{"formula": "BeCdSi2P4", "sg": "I-4, No. 82", "xc": "HSE06", "lowest energy change on exchanging the positions of two dissimilar atoms [eV]": -0.14}
{"formula": "MgSn2O5", "sg": "Cmcm, No. 63", "case": "start: r²SCAN", "xc": "GW (G₀W₀@r2SCAN)", "calculated band gap [eV]": 4.48}
{"formula": "Sr7Nb6O21", "sg": "R-3, No. 148", "xc": "PBEsol", "net spin moment [μB/atom]": 0.00}
{"formula": "ordered Mg0.2Zn0.8O (11-21) surface", "sg": "P3m1, No. 156", "xc": "r2SCAN", "remark": "may be polar", "surface energy per unit area [J/m2]": 1.36}
{"formula": "Zr4PtGa (110) surface", "sg": "P4/mcc, No. 124", "xc": "r2SCAN", "surface energy per unit area [J/m2]": 1.91}
{"formula": "CuHg2AlTe4", "sg": "I-42m, No. 121", "xc": "r2SCAN", "average volume per atom [Å³/atom]": 31.1}
{"formula": "Be2GeO4", "sg": "R-3, No. 148", "xc": "r2SCAN", "energy cost of O2 loss [eV per molecule]": 5.55, "first-step weight loss due to O2 release [%]": 20.7}
{"formula": "Ge3Te4 (0001) surface", "sg": "R-3m, No. 166", "xc": "r2SCAN+rVV10", "surface energy per unit area [J/m2]": 0.19}
{"formula": "BaSi4O9", "sg": "P321", "case": "interstitial Ar", "xc": "the study of a defect (r2SCAN, against HSE06's band edges)", "defect formation energy at mid-gap under the most favorable growth conditions [eV]": 3.05, "midgap interstitial formation energy E_form relative to the elemental phase [eV]": 3.05}
{"formula": "CsMgCl3", "sg": "P63/mmc", "xc": "r2SCAN+rVV10", "ΔH_f [eV per atom]": -2.35}
{"formula": "Mg7SnSb8F40", "sg": "P1, No. 1", "xc": "r2SCAN", "average volume per atom [Å³/atom]": 14.1}
{"formula": "Ba3Mo2O7", "sg": "I4/mmm", "xc": "HSE06", "calculated smallest valence-to-conduction band separation at the same k-point [eV]": 1.44}
{"formula": "Nd4Bi3Te", "sg": "I4/mmm, No. 139", "xc": "r2SCAN+rVV10", "B_0 [GPa]": 59}
{"formula": "SrCaSn", "sg": "Pnma, No. 62", "xc": "optB86b-vdW", "density [g/cm3]": 4.01, "energy above the convex hull of competing phases [meV per atom]": -32}
{"formula": "SrCu9Si4 (211) surface", "sg": "I4/mcm, No. 140", "xc": "r2SCAN", "surface energy per unit area [J/m2]": 1.52}
{"formula": "Mg2TeO5 (100) surface", "sg": "C2/c, No. 15", "xc": "r2SCAN", "surface energy per unit area [J/m2]": 1.10}